Calculated properties

RPBE//rev-vdW-DF2 run on AlF2I* on Al-terminated D0₂₃ (tI16) ZrAl3(110) (remark: the same calculation in rev-vdW-DF2 missed its lab check on binding energies) finished: harmonic free energy of adsorption at 10 Pa (200 °C) = -0.34 eV, harmonic free energy of adsorption at 10 Pa (300 °C) = -0.07 eV, harmonic free energy of adsorption at 10 Pa (400 °C) = 0.20 eV
optB88-vdW//rev-vdW-DF2 run on cyclo[CH2CH2CH2CHCH] adsorbed on Al-terminated NiAl(100) (remark: the same calculation in rev-vdW-DF2 missed its lab check on binding energies) finished: harmonic free energy of adsorption at 10 Pa (200 °C) = -0.56 eV, harmonic free energy of adsorption at 10 Pa (300 °C) = -0.29 eV, harmonic free energy of adsorption at 10 Pa (400 °C) = -0.01 eV
optB88-vdW//rev-vdW-DF2 run on HCN* on Ir(100) (remark: the same calculation in rev-vdW-DF2 missed its lab check on binding energies) finished: harmonic free energy of adsorption at 10 Pa (200 °C) = -0.87 eV, harmonic free energy of adsorption at 10 Pa (300 °C) = -0.60 eV, harmonic free energy of adsorption at 10 Pa (400 °C) = -0.34 eV
RPBE//rev-vdW-DF2 run on I adatom on Al-terminated Ni2Al3(10-11) (remark: the same calculation in rev-vdW-DF2 missed its lab check on binding energies) finished: harmonic free energy of adsorption at 10 Pa (200 °C) = -1.97 eV, harmonic free energy of adsorption at 10 Pa (300 °C) = -1.76 eV, harmonic free energy of adsorption at 10 Pa (400 °C) = -1.56 eV
rev-vdW-DF2 run on POF3* on Rh(100) (remark: this method missed its lab check on binding energies) finished: harmonic free energy of adsorption at 10 Pa (200 °C) = 0.41 eV, harmonic free energy of adsorption at 10 Pa (300 °C) = 0.67 eV, harmonic free energy of adsorption at 10 Pa (400 °C) = 0.92 eV
rev-vdW-DF2 run on SiCl2I2 adsorbed on the Co/Si termination of CoSi2(110) (remark: this method missed its lab check on binding energies) finished: harmonic free energy of adsorption at 10 Pa (200 °C) = 0.35 eV, harmonic free energy of adsorption at 10 Pa (300 °C) = 0.61 eV, harmonic free energy of adsorption at 10 Pa (400 °C) = 0.87 eV
rev-vdW-DF2 run on adsorbed CH3N(CH3)CH2C(CH3)O on θ-CuAl2(101) with mixed Al/Cu termination (remark: this method missed its lab check on binding energies) finished: harmonic free energy of adsorption at 10 Pa (200 °C) = -0.46 eV, harmonic free energy of adsorption at 10 Pa (300 °C) = -0.14 eV, harmonic free energy of adsorption at 10 Pa (400 °C) = 0.19 eV
rev-vdW-DF2 run on adsorbed cyclo[C(CHCH3)CHCHCHCH] on Ni–Si-terminated NiSi(010) (lattice setting b < a < c) (remark: this method missed its lab check on binding energies) finished: harmonic free energy of adsorption at 10 Pa (200 °C) = -1.59 eV, harmonic free energy of adsorption at 10 Pa (300 °C) = -1.27 eV, harmonic free energy of adsorption at 10 Pa (400 °C) = -0.96 eV
rev-vdW-DF2 run on AlCl3 adsorbed on Ni(111) (remark: this method missed its lab check on binding energies; some starts fell apart, so it may be short-lived) finished: harmonic free energy of adsorption at 10 Pa (200 °C) = -0.60 eV, harmonic free energy of adsorption at 10 Pa (300 °C) = -0.36 eV, harmonic free energy of adsorption at 10 Pa (400 °C) = -0.12 eV
optB88-vdW//rev-vdW-DF2 run on Al(Me-amd)(C2H5)2 adsorbed on Al/Ir-terminated IrAl(110), Me-amd: N,N'-dimethylacetamidinate (remark: the same calculation in rev-vdW-DF2 missed its lab check on binding energies) finished: harmonic free energy of adsorption at 10 Pa (300 °C) = -0.03 eV, harmonic free energy of adsorption at 10 Pa (400 °C) = 0.33 eV
optB88-vdW//rev-vdW-DF2 run on SiCl3CH3 adsorbed on the Si/Ti termination of Ti5Si3(0001) (remark: the same calculation in rev-vdW-DF2 missed its lab check on binding energies; the program warned about an electronic state) finished: harmonic free energy of adsorption at 10 Pa (200 °C) = 0.21 eV, harmonic free energy of adsorption at 10 Pa (300 °C) = 0.46 eV, harmonic free energy of adsorption at 10 Pa (400 °C) = 0.72 eV
rev-vdW-DF2 run on CO2 adsorbed on the Al/Ru termination of RuAl(110) (remark: this method missed its lab check on binding energies) finished: harmonic free energy of adsorption at 10 Pa (200 °C) = 0.47 eV, harmonic free energy of adsorption at 10 Pa (300 °C) = 0.70 eV, harmonic free energy of adsorption at 10 Pa (400 °C) = 0.93 eV